First-principles data

crystal, symmetry, system, theory, remark, result
an N dangling bond (backed by two Si) with added H near the interface of SiO2 on Si3N4 (model 2), -, 1.6 Å into the amorphous Si3N4 from interface 2, HSE06, one site in one model; one charge is only metastable; the glass itself may hold the carrier; a lower structure may be missing; the carrier is trapped on other atoms nearby; this method missed its lab check, transition level above valence band of amorphous Si3N4 (+1/0) -0.05 eV
wurtzite AlN, #186, "complex formed by a Li dopant on an Al site and a Sc dopant on an Al site, charge 0, spin 1, about Cs symmetry, nucleus: Al with 4 N at 1.87 to 1.91 Å, 1.91 Å from the atom with the most spin, mean of 2 alike", DD-PBE0 on HSE06 geometries, the isotropic part lacks core polarization, isotropic ²⁷Al hyperfine coupling a -11.3 MHz; axial ²⁷Al hyperfine coupling b (A∥ = a + 2b) 0.89 MHz